Simulation summary

BaLaAgTe2S (No. 63) / r2SCAN+rVV10 / elastic constant C44 27.3 GPa / elastic constant C55 25.1 GPa / elastic constant C66 32.6 GPa
Zr3(AsO4)4(O2)2 (P-1) / DFT (r2SCAN) / elastic constant C44 23.1 GPa / elastic constant C55 17.8 GPa / elastic constant C66 28.6 GPa / elastic constant C14 -10.1 GPa / elastic constant C15 -7.1 GPa / elastic constant C16 16.2 GPa
La3Pt4Ga7 (No. 12) / DFT (r2SCAN) / elastic constant C46 -2.9 GPa
La4PdAg (No. 124) / DFT (r2SCAN) / elastic constant C11 65.2 GPa / elastic constant C12 45.8 GPa / elastic constant C13 30.8 GPa / elastic constant C33 51.6 GPa / elastic constant C44 9.0 GPa / elastic constant C66 13.9 GPa
La2Ir4CuSb3 (No. 115) / DFT (r2SCAN) / elastic constant C11 214 GPa / elastic constant C12 94.2 GPa / elastic constant C13 127 GPa / elastic constant C33 219 GPa / elastic constant C44 52.8 GPa / elastic constant C66 46.2 GPa
Ho3Al2 (No. 136) / DFT (r2SCAN) / elastic constant C11 109 GPa / elastic constant C12 47.1 GPa / elastic constant C13 39.6 GPa / elastic constant C33 109 GPa / elastic constant C44 46.9 GPa / elastic constant C66 50.7 GPa
Sr3Zn4Ga4 (No. 71) / DFT (r2SCAN) / elastic constant C11 68.9 GPa / elastic constant C12 23.2 GPa / elastic constant C13 40.5 GPa / elastic constant C22 109 GPa / elastic constant C23 29.9 GPa / elastic constant C33 93.1 GPa
Zr2AgIn (I4/mmm) / DFT (r2SCAN) / elastic constant C11 133 GPa / elastic constant C12 70.7 GPa / elastic constant C13 83.0 GPa / elastic constant C33 147 GPa / elastic constant C44 79.3 GPa / elastic constant C66 45.4 GPa
C16H20AuN4NaO4S6 (No. 2) / r2SCAN+rVV10 / elastic constant C44 9.4 GPa / elastic constant C55 5.1 GPa / elastic constant C66 11.0 GPa / elastic constant C14 -1.5 GPa / elastic constant C15 0.5 GPa / elastic constant C16 -1.7 GPa
NiPd3O6 (No. 65) / r2SCAN+U / elastic constant C11 339 GPa / elastic constant C12 146 GPa / elastic constant C13 119 GPa / elastic constant C22 360 GPa / elastic constant C23 146 GPa / elastic constant C33 319 GPa
TiAgZn2 (No. 123) / DFT (r2SCAN) / elastic constant C11 184 GPa / elastic constant C12 59.3 GPa / elastic constant C13 94.7 GPa / elastic constant C33 140 GPa / elastic constant C44 77.5 GPa / elastic constant C66 30.7 GPa
La4Co3FeO12 (No. 2) / r2SCAN+U / elastic constant C44 78.5 GPa / elastic constant C55 83.4 GPa / elastic constant C66 76.5 GPa / elastic constant C14 3.5 GPa / elastic constant C15 -0.8 GPa / elastic constant C16 -7.8 GPa
Sr2Ni4ZnAs3 (No. 115) / DFT (r2SCAN) / elastic constant C11 175 GPa / elastic constant C12 43.7 GPa / elastic constant C13 78.6 GPa / elastic constant C33 151 GPa / elastic constant C44 56.0 GPa / elastic constant C66 32.8 GPa
FeCl2 (No. 12) / r2SCAN+U+rVV10 / elastic constant C44 5.7 GPa / elastic constant C55 6.8 GPa / elastic constant C66 6.7 GPa / elastic constant C15 1.4 GPa / elastic constant C25 -1.5 GPa / elastic constant C35 0.0 GPa
RhTi2S4 (No. 12) / DFT (r2SCAN) / elastic constant C11 177 GPa / elastic constant C12 69.6 GPa / elastic constant C13 70.5 GPa / elastic constant C22 200 GPa / elastic constant C23 71.9 GPa / elastic constant C33 188 GPa
CoRuSn4 (I422) / DFT (r2SCAN) / elastic constant C11 215 GPa / elastic constant C12 55.2 GPa / elastic constant C13 65.9 GPa / elastic constant C33 213 GPa / elastic constant C44 52.2 GPa / elastic constant C66 75.8 GPa